{"compound": "electron-attachment-induced cleavage of vapor-phase SnF3Br into neutral SnF2Br and the atomic fluorine anion", "method": "CCSD(T)//ωB97X-D3(BJ)", "remark": "not checked against measurements", "thermochemical threshold at 0 K [eV]": 1.34}
{"compound": "the gas-phase dissociative ionization e⁻ + Ir(OAc)3 → Ir(OAc)2 + OAc⁺ (rearranged) + 2 e⁻", "method": "r2SCAN-D4//ωB97X-D3(BJ)", "remark": "not checked against measurements", "thermochemical threshold at 0 K [eV]": 11.27}
{"compound": "H atom loss on electron ionization of gaseous CO(OH)2 leaving a rearranged HOCO2⁺ cation and 2 free electrons", "system": "parent molecule: carbonic acid", "method": "CCSD(T)//ωB97X-D3(BJ)", "remark": "a structure keeps a stray imaginary mode", "thermochemical threshold at 0 K [eV]": 16.06}
{"compound": "dissociative electron capture by gaseous Rh(OH)3 to form the Rh(OH)2⁻ anion and neutral OH", "method": "r2SCAN-D4//ωB97X-D3(BJ)", "remark": "not checked against measurements", "thermochemical threshold at 0 K [eV]": 1.13}
{"compound": "the gas-phase dissociative ionization e⁻ + SbH2(SiMe3) → SbH2⁺ + SiMe3 + 2 e⁻", "method": "CCSD(T)//ωB97X-D3(BJ)", "remark": "not checked against measurements", "thermochemical threshold at 0 K [eV]": 11.17}
{"compound": "the gas-phase dissociative electron attachment e⁻ + WCl3(NH2) → WCl3⁻ + NH2", "method": "CCSD(T)//ωB97X-D3(BJ)", "remark": "not checked against measurements", "thermochemical threshold at 0 K [eV]": 1.69}
{"compound": "the gas-phase dissociative ionization e⁻ + CoMe(CO)4 → Co(CO)4 + CH3⁺ + 2 e⁻", "method": "PBE0-D3(BJ)//ωB97X-D3(BJ)", "remark": "not checked against measurements; the double hybrid and the other functionals disagree", "thermochemical threshold at 0 K [eV]": 11.55}
{"compound": "gas-phase dissociative electron attachment e⁻ + 1,3-C4F6 → C2F3⁻ + C2F3", "system": "parent molecule: hexafluoro-1,3-butadiene", "method": "r2SCAN-D4//ωB97X-D3(BJ)", "remark": "not checked against measurements", "thermochemical threshold at 0 K [eV]": 3.05}